Simulation summary

LaNi<sub>6</sub>Ge<sub>4</sub> (lanthanum nickel germanide) [P-6m2], zinc dopant on a germanium site (ZnGe) (9-fold site), site fraction 1/12 by r2SCAN+SOC (remark: doubtful: it includes the strain energy of another functional's geometry) => energy of substitution 0.9 eV
HfTiMoSi6 [P2], Ta substituting for Ti, 1 in 4 by r2SCAN+SOC (remark: doubtful: it includes the strain energy of another functional's geometry) => energy of substitution 0.2 eV
A15 SnV<sub>3</sub>, indium dopant on a vanadium site (In<sub>V</sub>), site fraction 1/24 by AM05 (remark: doubtful: it includes the strain energy of another functional's geometry) => energy of substitution 1.0 eV
Zr<sub>3</sub>N<sub>2</sub> (zirconium nitride) [C2/m], titanium dopant on a zirconium site (TiZr) (site 1 of 2), site fraction 1/21 by MACE-MPA-0 (machine-learned potential) => energy of substitution 0.4 eV
WMo<sub>4</sub>N<sub>5</sub> (tungsten molybdenum nitride) [P-6m2], oxygen dopant on a nitrogen site (ON) (site 3 of 3), site fraction 1/20 by DFT (PBEsol) (remark: doubtful) => energy of substitution -0.2 eV
Y3Sc5N8 [C2/m], C substituting for N (site 1 of 4), 1 in 16 by DFT (PBEsol) => energy of substitution 4.1 eV
silver orthothiophosphate [Pmn2<sub>1</sub>], iridium dopant on a phosphorus site (IrP), site fraction 1/4 by OFR2 (remark: doubtful: it includes the strain energy of another functional's geometry) => energy of substitution 1.7 eV
Cu<sub>2</sub>AgPS<sub>4</sub> [Pmn2<sub>1</sub>], gold dopant on a silver site (AuAg), site fraction 1/4 by r2SCAN meta-GGA => energy of substitution 0.7 eV
Hf-Mo-Fe compound HfMoFe<sub>4</sub> [F-43m], zirconium dopant on a hafnium site (ZrHf), site fraction 1/4 by optB88-vdW (remark: doubtful: it includes the strain energy of another functional's geometry) => energy of substitution 0.2 eV
Cd<sub>3</sub>Mg<sub>3</sub>SSe<sub>5</sub> [Cm], lithium dopant on a magnesium site (LiMg) (site 2 of 3), site fraction 1/9 by DFT-LDA (remark: doubtful: it includes the strain energy of another functional's geometry) => energy of substitution 1.5 eV
Ga<sub>5</sub>PSb<sub>4</sub> [I-4], germanium dopant on a gallium site (GeGa) (next to 4 Sb), site fraction 1/20 by DFT (PBEsol) (remark: doubtful) => energy of substitution 0.8 eV
hafnium disilicide [C2/c], zinc dopant on a silicon site (ZnSi) (next to 6 Hf and 2 Si), site fraction 1/20 by r2SCAN+rVV10 => energy of substitution 0.1 eV
IrLaSbO<sub>6</sub> [P312], fluorine dopant on an oxygen site (FO), site fraction 1/18 by r2SCAN meta-GGA (remark: doubtful: the reference from which the result counts may be unsound) => energy of substitution -1.0 eV
CuSn<sub>2</sub>S<sub>4</sub> (copper tin sulfide) [I4<sub>1</sub>/amd], zinc dopant on a copper site (ZnCu), site fraction 1/4 by DFT-LDA (remark: doubtful: it includes the strain energy of another functional's geometry) => energy of substitution -0.1 eV
Pd2Ge [P31m], As substituting for Ge (site 2 of 2), 1 in 9 by r2SCAN meta-GGA => energy of substitution 0.3 eV
Li2LaAlO4 [I-42m], Mg substituting for Li, 1 in 8 by DFT (PBEsol) => energy of substitution 2.1 eV